DFT results

Task: estimate the ωB97X-D3(BJ) result for the gas-phase insertion NbH3Cp2 + SiF2 → NbH2(SiHF2)Cp2.
Answer: Nb-H distance (reacting bond in the first reactant) 1.74 Å, Nb-H Mayer bond order (reacting bond in the first reactant) 0.85 and Hirshfeld charge on the Nb in the first reactant 0.41 e